Simulation summary

r2SCAN+U run on BaDyFe4O7 [P1] finished: theoretical density = 5.85 g cm⁻³, ΔE vs. competing phases = 50 meV per atom
r2SCAN+rVV10 run on Y6CrGe2S14 [P1] finished: theoretical density = 4.09 g cm⁻³, ΔE vs. competing phases = 5 meV per atom, E_coh = 5.30 eV atom⁻¹
DFT-r2SCAN run on ZrTiNi2 [Amm2] finished: theoretical density = 7.05 g cm⁻³, ΔE vs. competing phases = 39 meV per atom, E_coh = 5.31 eV atom⁻¹, electronic DOS g(E_F) = 0.55 per eV per atom
DFT-r2SCAN run on Ti6BN3 [P21/m] finished: theoretical density = 4.96 g cm⁻³, ΔE vs. competing phases = 98 meV per atom, E_coh = 6.23 eV atom⁻¹, electronic DOS g(E_F) = 0.51 per eV per atom
DFT-r2SCAN run on MgHf15Si16 [Cm] finished: theoretical density = 9.64 g cm⁻³, ΔE vs. competing phases = 30 meV per atom, E_coh = 6.15 eV atom⁻¹, electronic DOS g(E_F) = 0.28 per eV per atom
DFT-r2SCAN run on Zr3TiZn4 [P4/mmm] finished: theoretical density = 6.89 g cm⁻³, ΔE vs. competing phases = 14 meV per atom, E_coh = 3.74 eV atom⁻¹, electronic DOS g(E_F) = 0.20 per eV per atom
B3LYP run on Ba7NiW8O32 [P1] finished: theoretical density = 5.98 g cm⁻³, ΔE vs. competing phases = 28 meV per atom
r2SCAN0 run on Ba9Ca17ScO27 [P3m1] finished: theoretical density = 4.71 g cm⁻³, ΔE vs. competing phases = 103 meV per atom
r2SCAN+rVV10 run on LiSbSe2 [Pnma] finished: theoretical density = 4.75 g cm⁻³, ΔE vs. competing phases = 7 meV per atom, E_coh = 3.17 eV atom⁻¹
DFT-r2SCAN run on SrCaYBiO6 [P-1] finished: theoretical density = 6.04 g cm⁻³, ΔE vs. competing phases = 3 meV per atom, E_coh = 5.40 eV atom⁻¹
r2SCAN+rVV10 run on Ce4Te3 [I-43d] finished: theoretical density = 7.28 g cm⁻³, ΔE vs. competing phases = 29 meV per atom, E_coh = 4.97 eV atom⁻¹, electronic DOS g(E_F) = 0.54 per eV per atom
DFT-r2SCAN run on BaAg2GeS4 [I-42m] finished: theoretical density = 4.85 g cm⁻³, ΔE vs. competing phases = -33 meV per atom, E_coh = 3.85 eV atom⁻¹; vs experimental value: density = 4.898 g/cm³ (tetragonal, calculated from X-ray cell)
DFT-r2SCAN run on La5RuTe4 [I4/m] finished: theoretical density = 6.46 g cm⁻³, ΔE vs. competing phases = 14 meV per atom, E_coh = 5.03 eV atom⁻¹, electronic DOS g(E_F) = 0.88 per eV per atom
DFT-r2SCAN run on Nd [P-3m1], no spin finished: theoretical density = 6.62 g cm⁻³, electronic DOS g(E_F) = 1.279 per eV per atom; vs experimental value: Nd (phase not stated): density = 7 g/cm³ (293 K, one allotrope, not named)
DFT-r2SCAN run on Heusler Rh2MnSn [Fm-3m] finished: theoretical density = 10.29 g cm⁻³, ΔE vs. competing phases = -82 meV per atom, E_coh = 4.92 eV atom⁻¹, electronic DOS g(E_F) = 0.28 per eV per atom
DFT-r2SCAN run on CsNbN2 [Fd-3m] finished: theoretical density = 4.79 g cm⁻³, ΔE vs. competing phases = 9 meV per atom, E_coh = 5.18 eV atom⁻¹
r2SCAN+U run on Fe5Cr(PO4)6 [R3] finished: theoretical density = 3.52 g cm⁻³, ΔE vs. competing phases = 38 meV per atom
rev-vdW-DF2 run on Ta2PdS6 [C2/m] finished: theoretical density = 6.29 g cm⁻³, ΔE vs. competing phases = -23 meV per atom, electronic DOS g(E_F) = 0.14 per eV per atom
DFT-r2SCAN run on Ba4Pt [P2/m] finished: theoretical density = 4.55 g cm⁻³, ΔE vs. competing phases = -8 meV per atom, E_coh = 3.23 eV atom⁻¹, electronic DOS g(E_F) = 0.51 per eV per atom
DFT-r2SCAN run on Mn7Fe [P4/mmm] finished: theoretical density = 6.62 g cm⁻³, ΔE vs. competing phases = 41 meV per atom, E_coh = 3.37 eV atom⁻¹, electronic DOS g(E_F) = 0.80 per eV per atom
DFT-r2SCAN run on Ti2SiC MAX phase finished: theoretical density = 4.39 g cm⁻³, ΔE vs. competing phases = 34 meV per atom, E_coh = 6.27 eV atom⁻¹, electronic DOS g(E_F) = 0.36 per eV per atom
r2SCAN+rVV10 run on Li2SrI4 [Pnma] finished: theoretical density = 4.41 g cm⁻³, ΔE vs. competing phases = 22 meV per atom, E_coh = 3.16 eV atom⁻¹
DFT-r2SCAN run on BiSc15In32O72 [P3] finished: theoretical density = 6.32 g cm⁻³, ΔE vs. competing phases = 46 meV per atom, E_coh = 5.29 eV atom⁻¹
DFT-r2SCAN run on Hf2Nb2C3 [C2/m] finished: theoretical density = 10.22 g cm⁻³, ΔE vs. competing phases = 19 meV per atom, E_coh = 7.79 eV atom⁻¹, electronic DOS g(E_F) = 0.30 per eV per atom
r2SCAN+rVV10 run on HgCdTe2 [R3m] finished: theoretical density = 6.80 g cm⁻³, ΔE vs. competing phases = 4 meV per atom, E_coh = 2.10 eV atom⁻¹
r2SCAN+rVV10 run on ErInO3 [P63cm] finished: theoretical density = 8.08 g cm⁻³, ΔE vs. competing phases = 14 meV per atom
r2SCAN+rVV10 run on Bi2GeSe4 [R3m] finished: theoretical density = 7.01 g cm⁻³, ΔE vs. competing phases = 47 meV per atom, E_coh = 3.19 eV atom⁻¹
DFT-r2SCAN run on PdAu2Ga3 [Pmc21] finished: theoretical density = 11.71 g cm⁻³, ΔE vs. competing phases = 30 meV per atom, E_coh = 3.56 eV atom⁻¹, electronic DOS g(E_F) = 0.21 per eV per atom
r2SCAN+rVV10 run on Ba3AgSn3 [Imm2] finished: theoretical density = 5.68 g cm⁻³, ΔE vs. competing phases = 48 meV per atom, E_coh = 3.60 eV atom⁻¹, electronic DOS g(E_F) = 0.34 per eV per atom
DFT-r2SCAN run on Ca5V3O12 [Pnma] finished: theoretical density = 3.22 g cm⁻³, ΔE vs. competing phases = -9 meV per atom, E_coh = 6.02 eV atom⁻¹, electronic DOS g(E_F) = 0.44 per eV per atom
r2SCAN+rVV10 run on 2H-AgInO2 finished: theoretical density = 7.26 g cm⁻³, ΔE vs. competing phases = -22 meV per atom, E_coh = 4.15 eV atom⁻¹
DFT-r2SCAN run on KP [P2_12_12_1] finished: theoretical density = 2.08 g cm⁻³, ΔE vs. competing phases = -7 meV per atom, E_coh = 2.67 eV atom⁻¹